| Crystal | Symmetry | Case | Theory | Result |
|---|---|---|---|---|
| barium strontium oxide BaSrO₄ | No. 65 | under biaxial strain of -1% in the (100) plane | r2SCAN+D4 | lowest optical phonon at the zone centre (negative if imaginary) -100.7 cm⁻¹; mean electronic relative permittivity 3.267; long-wavelength refractive index (mean over directions) 1.808 |
| Nb10PbSi | C2/m | - | SevenNet-0 (machine-learned potential) | lowest optical phonon at the zone centre (negative if imaginary) -34.29 cm⁻¹ |
| CeSnO4 | P4/mmm | -3% biaxial strain in the (001) plane | rev-vdW-DF2 | lowest optical phonon at the zone centre (negative if imaginary) -279.8 cm⁻¹ |
| Hf-Cu-Pd-Zn compound HfCuPd₃Zn | No. 160 | lattice fixed to that of HfMn₃CuZn | DFT (PBEsol) | lowest optical phonon at the zone centre (negative if imaginary) -132.7 cm⁻¹ |